Q: What does PET-OMat-S (machine-learned potential) give for TiTaCoAl3 [Amm2] (+2.25% (010) biaxial strain)?
A: The average volume per atom is 15.3 Å^3/atom.

Task: estimate the PBE+D3(BJ) result for TaMo2ReS8 [P3m1].
Answer: average volume per atom 17.5 Å^3/atom

Q: What does PBEsol give for ZrSiC2 [P3m1]?
A: The average volume per atom is 13.2 Å^3/atom.

Task: estimate the PBEsol result for CoNiSi2 [Pmc2_1].
Answer: average volume per atom 11.6 Å^3/atom

Q: What does PBEsol give for CuAu-ordered InGaP2 [P-4m2]?
A: The average volume per atom is 22.6 Å^3/atom.

Q: What does PBE give for Hf3Fe2Ge3 [Cmcm]?
A: The average volume per atom is 16.2 Å^3/atom.

Task: estimate the rigid-ion Morse (force field) result for SnSiO4 [Pmmm] (under 5 GPa pressure).
Answer: average volume per atom 10.0 Å^3/atom

Task: estimate the r2SCAN result for Sn3P2 [Pn-3m].
Answer: average volume per atom 28.2 Å^3/atom

Task: estimate the PET-MAD-S 1.6 (machine-learned potential) result for HfTa2NbN4 [Cmmm].
Answer: average volume per atom 10.9 Å^3/atom

Q: What does PBE give for K2Hg3Ge2Te8 [C2]?
A: The average volume per atom is 38.9 Å^3/atom.

Q: What does PBE+U give for YMn2NbO6 [P21/c]?
A: The average volume per atom is 12.5 Å^3/atom.

Q: What does PET-OMat-S (machine-learned potential) give for FePd3 [P4/mmm] (remark: not the ground state)?
A: The average volume per atom is 14.6 Å^3/atom.